Simulation summary

At the r²SCAN+U level, CuSr3Sb2O9 [C2/m, No. 12] shows an asymptotic Curie temperature of -54 K.